First-principles data

Q: What does TASK give for RbHS (I4mm)?
A: The calculated E_gap is 5.37 eV.

Q: What does MS-B86bl give for ScAlPAs (No. 160) (-0.5% biaxial strain parallel to (11-20))?
A: The cell volume per atom is 24.9 Å³/atom.